First-principles data

| formula | space group | case | theory | remark | result |
|---|---|---|---|---|---|
| Pb2Ti3O8 | C2/m, #12 | - | SevenNet-l3i5 (machine-learned potential) | - | volume per atom 14.2 Å3/atom |
| ordered Sc0.25Al0.75N | Amm2, #38 | ε_biax = -1% in the (010) plane | M06-HF | - | theoretical E_gap 9.74 eV |
| GaAlN2 | R3m | at 4 GPa | hybrid DFT (HSE06) | - | volume per atom 10.7 Å3/atom |
| ordered KIn0.5Ga0.5H2 | Amm2, #38 | - | DFT (PBEsol) | doubtful | static dielectric constant 9.9 |